Simulation summary

* Cd₃ZnSe₂Te₂ in No. 156: Stillinger-Weber (force field) compression modulus 49 GPa